| Crystal | Space group | System | Functional | Spread in the absorption edge across light polarizations with SOC [eV] | Maximum theoretical photovoltaic efficiency of a 500 nm thick absorber layer including spin-orbit coupling [%] | ε∞ (IPA+SOC) |
|---|---|---|---|---|---|---|
| AgI2PSr2 | P6_3/mmc, no. 194 | gap: HSE06, wavelength: 589, thickness: 500 | r2SCAN with spin-orbit coupling, by independent particles and with the shift to HSE06's gap | 1.49 | 28.2 | 5.81 |